{"compound": "Ni2Si", "space_group": "Pmmn, #59", "method": "PBEsol+DMFT", "calculated bandgap [eV]": 0.00, "lab value": "Ni2Si (Pnma): band gap = 0 eV (metallic, no gap)"}
{"compound": "SrZnGa", "space_group": "Imm2", "method": "PBEsol", "D(E) averaged from about 0.2 eV below to about 0.2 eV above E_F [states/eV per atom]": 0.470}